Q: What does PBEsol give for Mn3Fe (Pm-3m, No. 221) (remark: doubtful)?
A: The energy of mixing from Fe and Mn in the Fm-3m structure is -21.94 meV/atom.